First-principles data

Formula & Symmetry & System & Method & Result \\
\hline
hexagonal InP & #186 & B4 structure, fully relaxed (pure) shear in the (0001)[1-100] system & r2SCAN & Cauchy shear stress τ under 21% shear deformation 4.89 GPa; Cauchy shear stress τ under 24.5% shear deformation 5.31 GPa; Cauchy shear stress τ under 28% shear deformation 5.61 GPa; Cauchy shear stress τ under 31.5% shear deformation 5.80 GPa; Cauchy shear stress τ under 35% shear deformation 5.78 GPa; Cauchy shear stress τ under 38.5% shear deformation 4.85 GPa \\
orthorhombic Ag3Sn & #59 & D0a, b < c < a, (010)[100] shear, other stress components relaxed & PBEsol & Cauchy shear stress τ under 12% shear deformation 2.74 GPa; Cauchy shear stress τ under 14% shear deformation 2.69 GPa; Cauchy shear stress τ under 17.5% shear deformation 2.49 GPa \\
GaN & #186 & ordered substitutional alloy with Sc occupying 1/6 of the Ga sites, WZ structure, P31m Ga5ScN6 cell, charge state q = 0, (10-10)[-12-10] shear loading, other σ_ij = 0 & RPBE & Cauchy shear stress τ under 1.4% shear deformation 1.12 GPa; Cauchy shear stress τ under 3.5% shear deformation 2.79 GPa; Cauchy shear stress τ under 7% shear deformation 5.45 GPa; Cauchy shear stress τ under 10.5% shear deformation 7.87 GPa; Cauchy shear stress τ under 14% shear deformation 9.96 GPa; Cauchy shear stress τ under 17.5% shear deformation 11.7 GPa \\
cubic BeSe & #216 & fully relaxed (111)[11-2] shear deformation & PBEsol & Cauchy shear stress τ under 21% shear deformation 6.35 GPa; Cauchy shear stress τ under 24.5% shear deformation 6.90 GPa; Cauchy shear stress τ under 28% shear deformation 7.36 GPa; Cauchy shear stress τ under 31.5% shear deformation 7.74 GPa; Cauchy shear stress τ under 35% shear deformation 8.06 GPa; Cauchy shear stress τ under 38.5% shear deformation 8.34 GPa \\
tetragonal TaAl3 & #139 & D0₂₂, shear on (001) along [010] at 4 GPa confining pressure, other stresses relaxed, stress and strain zeroed at the hydrostatic state & RPBE & Cauchy shear stress τ under 1.4% shear deformation 1.54 GPa; Cauchy shear stress τ under 3.5% shear deformation 3.82 GPa; Cauchy shear stress τ under 7% shear deformation 7.43 GPa; Cauchy shear stress τ under 10.5% shear deformation 10.7 GPa; Cauchy shear stress τ under 14% shear deformation 13.3 GPa; Cauchy shear stress τ under 17.5% shear deformation 15.3 GPa \\
hexagonal Ti2AlC & #194 & MAX phase, (0001)[2-1-10] shear, other stresses relaxed & RPBE & Cauchy shear stress τ under 15.8% shear deformation 9.71 GPa; Cauchy shear stress τ under 17.5% shear deformation 9.03 GPa \\